First-principles data

Crystal	Symmetry	System	Theory	Remark	Result
AlTiHf2	I4/mmm	(1 0 0) face	r2SCAN meta-GGA	-	surface energy 1.84 J/m2
Rh2Ga2Cu3LaO12	Pn-3	-	DD-r2SCANH with spin-orbit coupling	-	calculated band gap 0.53 eV
PbSiC2	P3m1	(11-20) surface	DFT (PBEsol)	-	work function 4.77 eV
TiHf6N8	Fm-3m	-	r2SCAN meta-GGA	-	formation energy -1.90 eV/atom
GaPtZr	P-62m	(10-11) face	r2SCAN meta-GGA	-	surface energy 1.73 J/m2
K4IrGaSn9	I4mm	-	r2SCAN+rVV10	-	net magnetic moment 0.00 μB/atom
KCdZn2(BO3)2F	P-31c	(0001) surface	r2SCAN meta-GGA	-	surface energy 0.40 J/m2
Al4Ge3Sb4SiO24	Pmm2	-	r2SCAN+rVV10	-	density 5.83 g/cm³; energy above competing phases 24 meV/atom; cohesive energy 5.40 eV/atom
PtGaAl	R-3m	(0001) surface	r2SCAN meta-GGA	-	surface energy 0.93 J/m2
brianite (Na2CaMgP2O8)	-	-	HSE06 hybrid DFT	-	calculated band gap 7.18 eV
KInP2	P212121	(001) surface	r2SCAN meta-GGA	-	surface energy 0.23 J/m2
Be2SrAs2	P-3m1	-	r2SCAN meta-GGA	-	formation energy -0.72 eV/atom
Lu3TbBr6	P2/m	-	r2SCAN+rVV10	-	formation energy -1.67 eV/atom
PoO4Te	Pnma	-	r2SCAN+rVV10	-	formation energy -1.13 eV/atom
thenardite-type silver sulfate	-	element: Ag, temperature: 600, vacancies: 0	PET-MAD corrected by r2SCAN, by classical dynamics	an upper limit	log tracer diffusion coefficient of Ag (or its upper limit) at 600 K in the perfect crystal -7.80 log₁₀ of cm²/s; log10 of Ag's ionic conductivity (or its upper limit) at 600 K in the perfect crystal, in dynamics under a potential corrected by DFT -3.00 S/cm
AlNaTe2	R3	-	r2SCAN+rVV10	-	volume 37.5 Å³/atom
ordered WTe1.5Se0.5	Cmce	-	r2SCAN+rVV10	-	volume 24.6 Å³/atom
Mg3Bi5Ba8O24	Pm-3m	-	r2SCAN meta-GGA	-	bulk modulus 117 GPa
Sc3BiGe6Te12	P-1	(1 0 -1) face	r2SCAN meta-GGA	-	ionization energy 4.95 eV
YAu2	I4/mmm	(110) surface	RPBE	on (110), next to Y	barrier to splitting gaseous CO2 in RPBE 1 eV; barrier to splitting adsorbed CO2 in RPBE 1.49 eV; transition-state energy for splitting CO2 in RPBE 1.00 eV; energy of CO2's fragments side by side in RPBE 0.81 eV
AuW2Ti	P4/nmm	(0 0 1) face, sites: 2	the study of adsorption in the RPA (on RPBE's orbitals and structures)	-	energy of CO on one atom less that at its best other site, in the RPA -0.15 eV
SrScSb	I4/mmm	-	r2SCAN meta-GGA	-	formation energy -0.98 eV/atom
N3H12RbSn4Cl8F4	P1	(0 1 1) face	r2SCAN meta-GGA	-	surface energy 0.14 J/m2
Ni2Pd3Te5Se5	Pca21	-	r2SCAN+rVV10	-	calculated band gap 0.00 eV